| formula | space group | system | theory | volume per atom [Å³ per atom] |
|---|---|---|---|---|
| MgHgS2 | Cm | +1% biaxial strain in the (001) plane | LDA | 23.5 |
| V3Mo4 | I4/mmm | -1.5% biaxial strain in the (110) plane | PBEsol | 14.0 |
| BaMgInGa₂ | F222 | - | PET-OMat-S (machine-learned potential) | 26.2 |
| SnPSe | Pnna | - | r2SCAN+rVV10 | 27.7 |
| Ti2PSb | P63/mmc | - | HSE12s | 17.5 |
| Au₂Pt₇ | P3̄1m | - | PBEsol | 15.4 |
| Mg2Hg3Te5 | I-4m2 | - | PBEsol | 34.1 |
| Zn₄S₂SeTe | Pm | (001) in-plane biaxial strain of -2.4% | Stillinger-Weber (force field) | 22.3 |